{"compound": "substitutional P on Si site 3 (4 Ti and 2 Si neighbors) in layer 1 of the a-Ti₀.₅₀(Si,Ge)0.50/Si₀.₅Ge₀.₅ interface (sample 6)", "method": "r2SCAN (VASP, unrelaxed, cells: 2, k points: 2)", "energy of segregation from the bulk [eV]": -1.49, "electron injection barrier shift [eV]": -0.064}